Simulation summary

Formula & Space group & System & Method & Remark & Result \\
\hline
Ta$_{2}$Cr$_{3}$Si & P6$_{3}$/mmc, #194 & - & DFT-r2SCAN & - & V/N 13.6 Å³/atom \\
Cu$_{3}$VSe$_{4}$ (copper vanadium selenide) & P-43m, #215 & (211)-oriented surface & DFT-r2SCAN & may be polar & E$_{surf}$ 0.65 J/m2 \\
In2Te3 & P-3m1 & (01-12) surface & r2SCAN+rVV10 & perhaps lowered by a distortion & E$_{surf}$ 0.28 J/m2 \\
Cd$_{3}$Ta$_{2}$O$_{8}$ & C2/c, #15 & - & an optimally tuned hybrid with spin-orbit coupling & - & calculated E$_{g}$ 4.70 eV \\